Computed values

| formula | space group | functional | formation energy [eV per atom] |
|---|---|---|---|
| Na2ThBr3Cl3 | P31m | rVV10 | -2.1 |
| half-Heusler TiIrSb | F-43m | DFT (PBEsol) | -0.8 |
| NiSiGe | F-43m | optB88-vdW | -0.2 |
| RbKPdBr4 | Pmmm | rSCAN | -1.4 |